First-principles data

Formula, Symmetry, Case, Functional, Static refractive index in the independent-particle approximation, IPA birefringence Δn(0) in the static limit
SrSn₄Ta₄O₁₅, P3̄m1, "gap: G0W0, wavelength: 285, thickness: 500", "r²SCAN with independent particles and G0W0's gap, at long wavelengths", 2.19, 0.119
InGa2Se3, Cm, "gap: HSE06, wavelength: 589, thickness: 500", "r²SCAN with independent particles and HSE06's gap, at long wavelengths", 2.64, 0.051